Simulation summary

With B1WC, we obtain for substitutional Au on the Ge site in spinel Mg2GeO4 (1 in 8) a calculated maximum gap around the Fermi energy of 2.322 eV, a calculated HOMO-LUMO energy gap ΔEHL of 2.067 eV, a net magnetic moment of the simulation cell (spin only) of 3 Bohr magnetons and a max. atomic spin moment ms of 1.076 Bohr magnetons. As measured, Mg2GeO4 (spinel, Fd-3m) has an optical gap of 5.1 eV (film, spectroscopic ellipsometry).

With PBEsol+D3(BJ), we obtain for Ag substituting for Cd (site 4 of 6) in Cd6STe5 (P3m1) (1 in 18) (remark: doubtful: the moment doesn't fit the electron count, so bands are partly filled on this k-mesh) a net magnetic moment of the simulation cell (spin only) of 0.521 Bohr magnetons and a max. atomic spin moment ms of 0.085 Bohr magnetons.